formula; space group; method; remark; formation energy per atom [eV/atom]
NiNbTa; Cmmm; GGA-PBEsol; -; -0.12
magnesium metastannate; Pnma; HSE; -; -2.06
HfSnSe3Te; P3m1; r²SCAN+D3(BJ); -; -0.85
B19 PtNb; -; GGA-PBEsol; -; -0.66
SnCdSr; P6₃mc; r²SCAN; -; -0.63
Al₂GaBP₄; P3m1; DFT-LDA; -; -0.30
Al₆NiFe₂Mn₃; Cmmm; r²SCAN; doubtful; -0.33
Ba₂P; Fm3̄m; r²SCAN; -; -1.02
AlGaZn₂Y; Imm2; MACE-MPA-0 (machine-learned potential); -; -0.43
In₂Se₂BrI; Cm; rVV10; doubtful: it relaxed to a cell whose proportions differ from the given one's by over 8%; -0.69
AlInS₂; C2/c; PET-OMat-S (machine-learned potential); -; -0.83
KRbCl₂; Fm3̄m; r²SCAN; -; -2.19